{"formula": "NiCaF6", "sg": "#148", "xc": "r2SCAN+U", "volumetric mass density [g cm⁻³]": 3.46, "energy relative to competing phases [meV atom⁻¹]": -63}
{"formula": "alpha-titanium aluminum carbide 312", "experiment": "density = 4.2 g/cm³ (312 MAX phase)", "xc": "r2SCAN", "volumetric mass density [g cm⁻³]": 4.25, "energy relative to competing phases [meV atom⁻¹]": -15, "cohesive energy of the solid [eV per atom]": 6.36, "density of states at the Fermi level [per eV per atom]": 0.28}
{"formula": "sulfur hexachloride (SCl6)", "sg": "#160", "xc": "rev-vdW-DF2", "volumetric mass density [g cm⁻³]": 1.71, "energy relative to competing phases [meV atom⁻¹]": 63}
{"formula": "MnMo(BO3)2", "sg": "R-3", "xc": "r2SCAN+U", "volumetric mass density [g cm⁻³]": 4.47}
{"formula": "thorium pyrophosphate (ThP2O7)", "sg": "#148", "experiment": "ThP2O7 (α, cubic, Pa-3): density = 4.06 g/cm³ (powder)", "xc": "r2SCAN+rVV10", "volumetric mass density [g cm⁻³]": 3.58, "energy relative to competing phases [meV atom⁻¹]": 55, "cohesive energy of the solid [eV per atom]": 6.30}
{"formula": "Lu2NCl2", "sg": "#164", "xc": "r2SCAN+rVV10", "volumetric mass density [g cm⁻³]": 7.67, "energy relative to competing phases [meV atom⁻¹]": -29, "cohesive energy of the solid [eV per atom]": 5.61, "density of states at the Fermi level [per eV per atom]": 0.22}
{"formula": "TaPbCsO5", "sg": "#12", "xc": "r2SCAN", "volumetric mass density [g cm⁻³]": 7.19, "cohesive energy of the solid [eV per atom]": 5.30}
{"formula": "Lu2BaS4", "sg": "#63", "experiment": "Lu2BaS4 (CaFe2O4 type, Pnma): density = 5.99 g/cm³ (X-ray density)", "xc": "r2SCAN", "volumetric mass density [g cm⁻³]": 5.92, "energy relative to competing phases [meV atom⁻¹]": 34, "cohesive energy of the solid [eV per atom]": 5.61}